Computed values

We ran r2SCAN+U, at the ground state's structure on Ba₂CsBr₃Cl₂ [P2₁/c, monoclinic] and found that its estimated energy gap from the Eu²⁺ 5d level to the bottom of the conduction band is 1.04 eV.
We ran r2SCAN+U, at the ground state's structure on RbKS [Pnma] and found that its estimated energy gap from the Eu²⁺ 5d level to the bottom of the conduction band is -0.09 eV.
When SrS₂ [I4/mcm, tetragonal] is calculated with r2SCAN+U, at the ground state's structure, the estimated energy gap from the Eu²⁺ 5d level to the bottom of the conduction band is 0.22 eV.
When K₂SiF₆ [P3̄m1, trigonal] is calculated with r2SCAN+U, at the ground state's structure, the estimated energy gap from the Eu²⁺ 5d level to the bottom of the conduction band is 1.25 eV.